crystal; symmetry; functional; bulk modulus [GPa]
AgHgGa2O4; P-6m2; SevenNet-l3i5 (machine-learned potential); 116